Computed values

Calculations on a W interstitial (W(i)) in zinc-blende indium phosphide (F-43m, #216) with HSE (remark: a lower state may be missing; a further charge may be stable; this method missed its lab check) yield a lowest stable charge state of 0.00 e.

With RPBE//rev-vdW-DF2, we obtain for adsorbed CH2CHCHCHO on Ru(0001) (remark: the same calculation in rev-vdW-DF2 missed its lab check) a formation energy referenced to gas-phase CH4, H2O and H2 of 4.79 eV.

With DD-PBE0 on HSE06 geometries, we obtain for Cl on C's site next to a vacancy of C in 4H-SiC (P63mc) (4H polytype, charge +2, spin 1/2, on the quasi-cubic site of C and the quasi-cubic site of C, about C1 symmetry, nucleus: Cl with 3 Si at 2.23 to 2.29 Å, part of the defect, 3.59 Å from the atom with the most spin) an eQV_zz/h for ³⁵Cl of 21.5 MHz and a ∫(ρ↑ − ρ↓) dV over the atom's Voronoi cell of -0.003 electrons.

Calculations on the band of the bend of SiH bonded to three Si (10 modes per cell) at the reacting site before the step Si-H* + MoO2Cl2 → Si-MoO2Cl* + HCl on Si(110) with a full monolayer of H in on-top sites (simulation cell of 1.3 nm²) with r2SCAN+rVV10 (remark: not checked against measurements; this method's intensities are noisy on Si and Ge, and weak ones by twofold or more) yield an absolute IR intensity A per cell (E-field perpendicular to the surface) of 7.2 km/mol.

With scalar-relativistic PBE0, we obtain for an isolated pair of neutral O and Mg atoms (lowest electronic state found, relative to the separate atoms) (remark: not checked against measurements) an interaction potential at an internuclear distance of 0.07 Å of 12394.8 eV, an interaction potential at an internuclear distance of 0.1 Å of 7348.0 eV, an interaction potential at an internuclear distance of 0.125 Å of 5156.4 eV, an interaction potential at an internuclear distance of 0.15 Å of 3805.5 eV, an interaction potential at an internuclear distance of 0.2 Å of 2302.1 eV and an interaction potential at an internuclear distance of 0.25 Å of 1507.5 eV.

Calculations on gas-phase ligand exchange between IrF6 and Al(CH3)2Cl to form IrClF5 and Al(CH3)2F with transition-state theory with Eckart tunneling on r2SCAN-D4//ωB97X-D3(BJ) (remark: not checked against measurements; in ωB97M-V at 300 °C it's limited by collisions, so only an upper bound; overstated, as the saddle lies below the reactants; the pair may be trapped as a complex; strong spin-orbit coupling is left out) yield a log10 of the high-pressure-limit rate constant (cm³ molecule⁻¹ s⁻¹) at 100 °C of -9.6, a log10 of the high-pressure-limit rate constant (cm³ molecule⁻¹ s⁻¹) at 200 °C of -9.7, a log10 of the high-pressure-limit rate constant (cm³ molecule⁻¹ s⁻¹) at 300 °C of -10.0 and a log10 of the high-pressure-limit rate constant (cm³ molecule⁻¹ s⁻¹) at 400 °C of -10.3.

Calculations on an unsupported 8-cation-layer HfO2 (110) slab cleaved from the monoclinic P21/c phase (38 Å² surface cell, 3 H2O added to each of the top and bottom faces) with one-shot HSE06 on r2SCAN+rVV10 orbitals and geometries (remark: not checked against measurements; sensitive to the arrangement of H; the k-mesh can miss a band edge) yield an average bulk-based EA of the two surfaces of 1.10 eV.

With r2SCAN+rVV10, we obtain for P21/c ZrO2 with 6.25% of the cations replaced by La, charge-balanced by O vacancies at 1.56% site concentration (ε_xx = ε_yy = +2% referred to the polar phase's (111) plane, this phase's own lowest-energy orientation, one SQS realization, Zr30La2O63) (remark: not checked against measurements) a calculated bandgap energy (counting any defect levels) of 3.97 eV.

Calculations on an N atom (in C4H14HfN3; bonded to 2 C and Hf; one of 2 alike) of the adsorbed product of the step N-Hf(NMe2)3* + NH3 → N-Hf(NH2)(NMe2)2* + HNMe2 (earlier: Hf(NMe2)4 binds at N-H and loses NMe2 as HNMe2) on β-Si3N4(0001) surface with 6.0 NH2 and 6.0 NH groups per nm² (θ = 0.67 nm⁻²) with r2SCAN ΔSCF on r2SCAN+rVV10 geometries (remark: not checked against measurements; the product may have lower forms) yield a N 1s ΔBE (ref.: N bound to 2 C and 1 Hf in gaseous Hf[N(CH3)2]4) of -1.83 eV, an initial-state N 1s CLS vs N bonded to 2 C and Hf in Hf(NMe2)4(g) of -1.04 eV and a N 1s final-state shift referenced to N bonded to 2 C and Hf in gaseous TDMAHf of -0.79 eV.

Calculations on a Co substitutional (Co(C)) in C (carbon) (Fd-3m, #227) (charge state +1, free-carrier scattering neglected, defect concentration 1 × 10²⁰ cm⁻³) with PBEsol (partly with r2SCAN force constants) + T-matrix and Boltzmann transport (remark: the same calculation in r2SCAN missed its lab check on dopants that give free carriers; from a small supercell, whose images affect the defect strongly) yield a κ_ph at 300 K for a 20 nm phonon-boundary scattering length of 65.2 W/m-K, a κ_ph at 300 K for a 100 nm phonon-boundary scattering length of 179 W/m-K and a κ_ph at 300 K for a 1000 nm phonon-boundary scattering length of 350 W/m-K.

With PBEsol ΔSCF on r2SCAN geometries, we obtain for the W-F pair (W(In)–F(i)) in InGaZnO4 (IGZO) (P2/m, #10) (Ga and Zn ordered in rows, charge +2, on the In site with 6 O at 2.17 to 2.23 Å, atom: W with 6 O at 1.75 to 2.09 Å, part of the defect) (remark: such values missed their lab check, which had only other elements; less sure, as charge may have moved towards the hole) a W 4f core-level binding energy shift relative to substitutional W on the Ga site in charge state +3 of -0.74 eV.

Calculations on polar orthorhombic (Pca21) HfO2 with C on 6.25% of the cation sites (stress-free, one quasi-random Hf30C2O64 cell, uniform polarization reversal through the tetragonal structure) with HSE06 on r2SCAN+rVV10 geometries (remark: the tetragonal structure is no minimum here, so the path may pass by others) yield a calculated bandgap energy (at the transition state) of 5.75 eV.

Calculations on the decomposition of chemisorbed or physisorbed RhCl(CO) to surface-bound Rh(CO) and Cl on Al/Rh-terminated RhAl(110) with r2SCAN+rVV10//rev-vdW-DF2 (remark: the same calculation in rev-vdW-DF2 missed its lab check) yield an activation barrier relative to the adsorbed reactant of 0.63 eV.

With r²SCAN, we obtain for an O atom (bonded to 3 In and 1 Zn; 2.97 Å from the defect) at an O vacancy holding one H (charge +1; as H on metal; the missing O was bonded to 2 In and 1 Ga; nearest metals Ga at 1.7 Å, In at 2.2 Å, In at 2.3 Å, Zn at 2.7 Å and Zn at 3.5 Å) in a-In–Ga–Zn–O with cation ratio In:Ga:Zn = 4:2:3 (remark: such values missed their lab check; a learned potential made the glass) a nuclear quadrupole coupling constant C_Q of ¹⁷O of -2.51 MHz and an electric-field-gradient (EFG) asymmetry η of 0.81.

Calculations on the gas-phase dissociation SnMeF3⁺ → SnMeF2⁺ + F with ωB97M-V//ωB97X-D3(BJ) (remark: not checked against measurements) yield an E_diss at 0 K of 1.68 eV.

Calculations on wurtzite-structure Al0.67Sc0.33N with 12.5% of its cation sites occupied by Y (zero stress, one Al26Sc16Y6N48 special quasirandom structure (SQS)) with r2SCAN+rVV10 yield a mean Born effective charge of Al, ⊥ c of 2.68 e, a mean Z*_33 of Al (3 ∥ c) of 2.74 e, a mean Born effective charge of Sc, ⊥ c of 3.02 e, a mean Z*_33 of Sc (3 ∥ c) of 3.32 e, a mean Born effective charge of Y, ⊥ c of 3.19 e and a mean Z*_33 of Y (3 ∥ c) of 3.42 e.